Calculated properties

BaZrTi$_{2}$O$_{7}$ (C2); DFT (PBEsol); bulk modulus B$_{0}$: 93 GPa
Ti$_{4}$AlN$_{3}$ MAX phase, +2% (10-10) biaxial strain; optPBE-vdW; strain-induced change in total energy: 11.16 meV atom⁻¹; mean in-plane stress σ$_{∥}$ (positive = tensile): 7.710 GPa
strontium titanate (R3c); HSE06+BSE; binding energy E$_{b}$ of the lowest-energy direct exciton: 0.470 eV; refractive index at 589 nm including excitonic effects: 2.491; vs expt.: SrTiO3 (cubic, Pm-3m): refractive index = 2.41 (mean index)
LiSr$_{2}$AuO$_{4}$ (P4/mmm), -1% (001) biaxial strain; TASK; effective mass of electrons: 1.50 mₑ
BaCdAsF (P4/nmm), +1.5% [001] uniaxial strain, lateral dimensions fixed; DFT (PBEsol) (remark: doubtful); static dielectric constant: 20.0
AuZn$_{5}$ (P-62m); TPSS (remark: doubtful: it includes the strain energy of another functional's geometry); ΔE relative to Cmmm: -43.61 meV atom⁻¹
Hg$_{4}$GeSTe$_{4}$ (I4mm); DFT (PBEsol); average volume per atom: 26.8 Å3/atom
LaHfNO$_{2}$ (Imma), P = 2.5 GPa; DFT (r2SCAN); unit cell dimension a: 5.700 Å; unit-cell parameter b: 8.294 Å; c-axis lattice parameter: 5.757 Å; ρ: 8.868 g/cc; average nearest-neighbor distance ⟨d$_{NN}$⟩: 2.137 Å